First-principles data

1. FO2PbSb (space group P21/m): PBEsol polycrystalline shear modulus in the Voigt-Reuss-Hill approximation 16.21 GPa, VRH-averaged elastic modulus E 41.97 GPa, polycrystalline Poisson's ratio ν (Hill average) 0.294, polycrystalline P-wave velocity 2.824 km s⁻¹, v_t (polycrystal) 1.524 km s⁻¹
2. Al3GaP2Bi2 (space group C2): r2SCAN volume per atom 26 Å³ per atom
3. TiCuGe (space group P-62m): PBEsol mean density of states in a window of roughly ±0.2 eV centred on E_F 0.815 states/eV per atom, polycrystalline shear modulus in the Voigt-Reuss-Hill approximation 82.10 GPa, VRH-averaged elastic modulus E 208.4 GPa, stiffness matrix element C11 243.2 GPa, stiffness matrix element C12 90.72 GPa, stiffness matrix element C13 115.6 GPa
4. Zr4CN (space group Cmmm): r2SCAN+D3(BJ)-ATM volume per atom 17 Å³ per atom
5. Ga2AlP2Bi (space group I-4m2): mBJ m_e* 0.11 m₀
6. Ag4ScSr2YZn2 (space group C222): r2SCAN mass density 5.907 g/cm3, mean nearest-neighbour distance 2.939 Å, length of lattice vector a 6.070 Å, unit-cell parameter b 13.30 Å, unit-cell parameter c 6.068 Å, avg. NN distance at the Ag site (5 neighbors) 2.866 Å
7. CdHgS2 (space group Cm), on the lattice of MgHgS2: DD-RSH-CAM theoretical smallest valence-to-conduction band gap at the same k-point 1.609 eV
8. F6KTa (space group P42/mcm): BLYP (remark: doubtful: it includes the strain energy of another functional's geometry) E_form -3.3 eV atom⁻¹
9. CaGeO2S (space group P4mm): MACE-MPA-0 (machine-learned potential) bulk modulus B_0 93 GPa
10. FeN4 (space group P-1), -1% isotropic strain within the (001) plane: r2SCAN maximum first-shell bond length around nitrogen 1.484 Å, strain component in the direction normal to (001) 0.533 %
11. Rh5Zr (space group P2/m): LDA (VWN) mean density of states in a window of roughly ±0.4 eV centred on E_F 1.118 states/eV per atom
12. Cr3Ru (space group Immm): HSE06 (remark: without LO-TO splitting) highest phonon wavenumber at q = 0 (without LO–TO splitting) 334 cm⁻¹
13. Ti3Ga2 (space group R-3m): PBEsol volume per atom 16 Å³ per atom
14. Ca2Mg4S3Te3 (space group C2/m): r2SCAN polycrystalline P-wave velocity 4.766 km s⁻¹, v_t (polycrystal) 2.777 km s⁻¹, Debye temperature from elastic wave velocities 316.2 K
15. Fe4HfSi3 (space group P4/mmm), -3% biaxial strain in (001), no Poisson relaxation: r2SCAN E(ε) − E(0) 41.17 meV atom⁻¹, mean in-plane stress (negative in compression) -20.74 GPa
16. AlB2 (space group P6/mmm): PBEsol mean density of states in a window of roughly ±0.4 eV centred on E_F 0.128 states/eV per atom, polycrystalline shear modulus in the Voigt-Reuss-Hill approximation 134.7 GPa, VRH-averaged elastic modulus E 327.8 GPa, stiffness matrix element C11 569.1 GPa, stiffness matrix element C12 91.25 GPa, stiffness matrix element C13 15.49 GPa; vs measured: Young's modulus = 412 GPa
17. NbRu7 (space group Cmm2): GFN1-xTB (tight binding) volume per atom 14 Å³ per atom
18. Pt5Re (space group Cmmm): WC (remark: doubtful: it includes the strain energy of another functional's geometry) E_form 0.0 eV atom⁻¹
19. AuHfMg2 (space group F-43m): vdW-DF3-opt2 (remark: doubtful) ⟨v_F⟩ 4.983 10⁵ m/s
20. AgAlCuS4Sc (space group I-4): PET-OMAD-S (machine-learned potential) E_form -1.0 eV atom⁻¹
21. AuGaNi2 (space group P4/mmm): r2SCAN orientationally averaged unscreened plasma frequency 2.531 eV, bare in-plane plasma frequency ω_p,ab 2.282 eV, intraband plasma frequency ω_p (E ∥ c) 2.968 eV, (ρλ)_avg over directions 31.24 10⁻¹⁶ Ω m², product of resistivity and electron mean free path in the ab plane 35.65 10⁻¹⁶ Ω m², (ρλ)_c 25.04 10⁻¹⁶ Ω m²
22. Br (space group P21/c): PBEsol0 theoretical band-gap energy 2.7 eV
23. CdHgZn2S4 (space group R3m): DD-r2SCANH theoretical smallest valence-to-conduction band gap at the same k-point 2.001 eV
24. alpha-GeTe (space group R3m), +2.25% [0001]/[1-100] shear strain: PET-OMAD-S (machine-learned potential) (remark: without LO-TO splitting) highest phonon wavenumber at q = 0 (without LO–TO splitting) 109 cm⁻¹; vs measured: unstrained GeTe (rhombohedral, R3m): highest zone-centre phonon = 140 cm⁻¹ (A1 mode, Raman)